Simulation summary

With r2SCAN+rVV10, we obtain for the band of the bend of CH bonded to two C and Hf (mixed with the C-C stretch of CH bonded to two C and Hf; the highest in wavenumber of 5 such; 2 modes per cell) at the reacting site before the step O-H* + O-Hf(C5H5)(NMe2)2* → (O)2Hf(C5H5)(NMe2)* + HNMe2 (earlier: HfCp(NMe2)3 binds at O-H and loses NMe2 as HNMe2) on amorphous SiO2 with 4.1 OH per nm² (1.5 nm² cell) (remark: one small patch, and a learned potential made the glass) a share of the assigned vibration in the band of 56 %.
With r2SCAN+rVV10, we obtain for the band of the Si-As stretch of AsH2 bonded to Si (mixed with the motion of the slab's own bonds; one mode per cell) at the reacting site after the step AsH3(g) → AsH2* + H* (at the two atoms of one dimer (bare Si and bare Ge)) on clean Si(001)-(2×1) surface (2.4 nm² cell) (remark: the product may have lower forms; less sure, as it couples to atoms that were held) a share of the assigned vibration in the band of 61 %.